Simulation summary

| Formula | Space group | Theory | Result | observed |
|---|---|---|---|---|
| Cd3AsSb | Cmme | GGA-PBE | DOS within ~0.2 eV of E$_F$ 0.289 states/eV per atom | - |
| VFe | Pm-3m | GGA-PBE | DOS within ~0.2 eV of E$_F$ 1.315 states/eV per atom; average band velocity magnitude at E$_F$ 2.847 10⁵ m/s; DOS spin polarization near E$_F$ 60.54 %; largest single-site spin moment (m$_{max}$) 0.916 μB | ordered moment = 1.14 μB (CsCl type, ordered, for Fe, approximate, derived from sublattice moments of 80% ordered sample) |